First-principles data

PtCu3Al4 in P4/mmm by optB86b-vdW -> density of states within about 0.2 eV of the Fermi level 0.262 states/eV per atom
NbVWSi6 in Fmm2 by PBEsol -> resistivity at 300 K 13.6 μΩ cm
Nb2CrCN2 in Immm, +3% equibiaxial strain in (010) by r²SCAN -> longest distance from Nb to its first shell of neighbours 2.402 Å, strain normal to the (010) plane -1.404 %
SrS3 in P-421m by r²SCAN -> electron effective mass 0.66 m_e
Cu2CdSnSe2Te2 in Fmm2 by PET-OMat-S (machine-learned potential) -> shear modulus (Hill average) 18.53 GPa, Young's modulus (Hill average) 49.20 GPa, Poisson's ratio (Hill average) 0.328, longitudinal speed of sound in a polycrystal 3.563 km/s, transverse speed of sound in a polycrystal 1.804 km/s, elastic Debye temperature 198.0 K
Ag2CaSeTe in P3m1 by LDA -> computed smallest direct gap 0.214 eV
Ti2Hf2CN3 in P3m1 by r²SCAN -> resistivity from phonons at 300 K (in the basal plane) 47.23 μΩ cm, resistivity from phonons at 300 K (along c) 19.54 μΩ cm, electron-phonon coupling constant λ 0.582, electrons' mean free path at 300 K 4.810 nm
TiTa2Mo in F-43m by r²SCAN -> resistivity at 300 K 28.7 μΩ cm
PbMn5 in Cmmm by PBEsol+DMFT -> computed band gap 0.00 eV
Be3Sr3SbAs2H3 in R3 by evGW0@PBEsol -> computed band gap 2.37 eV
Ga2Ir2YMg in P-3m1, -1% equibiaxial strain in (0001) by MACE-MPA-0 (machine-learned potential) -> volume 17.8 Å³/atom
SrPtAl3 in I4mm by r²SCAN -> resistivity at 300 K 14.2 μΩ cm
NiIr in Pmmn, lattice fixed to that of IrRh by PBEsol -> resistivity at 300 K 18.0 μΩ cm
Heusler SnRu2Zr, +1% equibiaxial strain in (001) by PBEsol -> volume 16.6 Å³/atom
AgYO2 in P2/m by r²SCAN -> mean distance from the O site to its 5 nearest neighbours 2.359 Å
Al3BSb2As2 in Amm2 by r²SCAN -> mean distance from As to its nearest neighbour 2.385 Å